{"compound": "ordered WS1.75Te0.25", "space_group": "Cm", "system": "+1.6% uniaxial strain along [100]", "method": "PBE+D3(BJ)", "theoretical lowest direct band-gap energy E_dir [eV]": 1.535}
{"compound": "Janus SSeSn", "space_group": "P3m1", "method": "LDA", "theoretical lowest direct band-gap energy E_dir [eV]": 0.978}
{"compound": "cubic BiLi3", "space_group": "Fm-3m", "system": "-0.75% uniaxial strain along [111]", "method": "GW (G₀W₀@PBE)", "theoretical lowest direct band-gap energy E_dir [eV]": 1.893}
{"compound": "NaYGe2O6", "space_group": "P4/mmm", "system": "at 16 GPa", "method": "HSE06@PBE", "theoretical lowest direct band-gap energy E_dir [eV]": 4.640}